Calculations on B19 TiPd (+3% axial strain in the [010] direction) with r²SCAN (remark: without LO-TO splitting) yield a highest zone-center phonon of 235 cm-1.
Calculations on La2SiGeO7 (Cm) with GGA-PBEsol (remark: without LO-TO splitting) yield a highest zone-center phonon of 952 cm-1.